We ran LAK on r2SCAN geometries on an In atom (neighbours O at 2.04, 2.05, 2.06 and 2.11 Å; nearest metal Zn at 3.11 Å; 4.25 Å from the defect) at an O vacancy (charge +1; the missing O was bonded to 2 In and 1 Ga; nearest metals Ga at 1.3 Å, In at 2.3 Å, In at 3.0 Å, Zn at 3.1 Å and Zn at 3.6 Å) in a-InGaZnO4 (cooling rate 270 K/ps) (remark: a learned potential made the glass; it may ionize in a larger cell; this form is never the stable one in HSE06) and found that its s-orbital spin population in the atom's PAW sphere is 0.005 electrons, its p-projected spin density integrated over the atomic PAW sphere is 0.002 electrons and its d contribution to the atomic spin moment inside the PAW sphere is 0.000 electrons.